Simulation summary

According to r2SCAN+rVV10, an unsupported 6-cation-layer (001) slab cleaved from ferroelectric o-Hf₀.₅Zr₀.₅O₂ (Pca21) (polar axis c, Hf and Zr in alternate planes, with 2 × (OH⁻ added on the positive face and H⁺ added on the negative face) per 26 Å² cell, faces named by its polarization as cut) (remark: not checked against measurements; the film left that phase as it relaxed, and what it became depends on the search) has a surface excess stress per side of the slab, parallel to the 5.04 Å cell axis (negative if compressive) of -1.80 N/m, an excess stress per surface transverse to the 5.04 Å cell edge (positive values tensile) of 1.94 N/m and an abs. excess shear stress (per face, along the 5.04 Å cell axis) of 0.38 N/m.